We ran PBEsol on a Sn dopant on a Sb site (Sn$_\text{Sb}$) (next to 5 In and 1 Sb) in As1 In3 Sb2 [C2/m] (1 in every 8 substituted) and found that its density of states within about 0.4 eV of the Fermi energy is 0.379 states/eV per atom.